[DFT-r2SCAN] Ti3RuPd4 [P4/mmm], (110) surface, 4.5 Å film: work function = 4.33 eV
[DFT-HSE06] PtSSe, Sb substitutional on Se (SbSe) (site 2 of 3) in a sheet, 1 in every 9 substituted (remark: doubtful): work function = 5.61 eV
[HISS+SOC] Nb3Rh [Fm-3m], (110) facet, 9.0 Å thick: work function = 4.57 eV
[DFT (LDA)] Ni3Al2 [Fdd2], (100) surface, 4.2 Å film: work function = 4.80 eV
[DFT-r2SCAN] AlCu, (010) slab, ca. 8 Å thick, in the ordered crystal's own setting, outermost Al sites occupied by In: work function = 4.32 eV
[r²SCAN+rVV10] CaNiSb2 [P4/nmm], (100) facet, 10.8 Å thick: work function = 4.22 eV
[rMS-RPBEl] RuPt [P-6m2], (11-20) facet, 6.9 Å thick: work function = 4.83 eV
[DFT-HSE06] ZrCu3 [P63/mmc], (0001) facet, 8.4 Å thick: work function = 4.08 eV